First-principles data

Within r2SCAN ΔSCF on r2SCAN+rVV10 geometries, an O atom (in C2CoO2; bonded to C; one of 2 alike) of the adsorbed product of the step O-H* + CoCp(CO)2 → O-Co(CO)2* + CpH on hydroxylated α-Al$_{2}$O$_{3}$(0001) (15.3 bridging OH/nm²) (coverage 0.73 per nm²) (remark: not checked against measurements; the product may have lower forms) is found to have an initial-state part of the O 1s shift (relative to O bonded to C in gaseous CoCp(CO)2) of -0.52 eV. Within r2SCAN ΔSCF on r2SCAN+rVV10 geometries, an O atom (bonded to Ru) of intact adsorbed RuO4 on bare h-La$_{2}$O$_{3}$(0001) (coverage 0.83 per nm²) (remark: its lab check passed, but had no case like this; the substrate's O line converged slowly) is found to have an initial-state part of the O 1s shift (relative to the substrate's own line) of 3.40 eV.